selenium-doped GaAlAs₂ (P-4m2) with [Se_As] = 1.4×10²¹ cm⁻³ (6.25% of that sublattice), ordered alloy, periodic array of neutral dopants, at the undoped r2SCAN lattice, no spin-orbit coupling by r2SCAN (remark: not checked against measurements) => Ec(Γ) − E_CBM in the undoped host 0.074 eV, doping shift ΔEΓ − ΔEc of the CB valley at Γ relative to the band edge -0.056 eV, undoped-host energy of the Γ–M conduction valley 0.94 of the way from Γ toward M, measured from the CBM 0.303 eV, doping-induced change in the energy of the electron valley at 0.94 along the Γ→M line above the conduction band edge 0.032 eV
GaAlAs₂:S (P-4m2, [S] = 6.8×10²⁰ cm⁻³, 3.12% of As sites), ordered alloy, periodic array of neutral dopants, at the undoped r2SCAN lattice, no spin-orbit coupling by TASK on r2SCAN geometries (remark: not checked against measurements) => Ec(Γ) − E_CBM in the undoped host 0.160 eV, doping shift ΔEΓ − ΔEc of the CB valley at Γ relative to the band edge -0.012 eV, undoped-host energy of the Γ–M conduction valley 0.94 of the way from Γ toward M, measured from the CBM 0.352 eV, doping-induced change in the energy of the electron valley at 0.94 along the Γ→M line above the conduction band edge 0.034 eV